Simulation summary

A nanosheet of HfS8Zr3 (space group P2/m, No. 10) (2L) was studied in r2SCAN+D3(BJ), where its mh* (harmonic average over directions) equals 0.284 m_e.

A platinum dopant on a palladium site (11-fold site) in AsAuPd5 (space group P4/mmm, No. 123) (1 out of 20) was studied in BEEF-vdW (remark: doubtful: it includes the strain energy of another functional's geometry), where its substitutional energy equals 0.19 eV.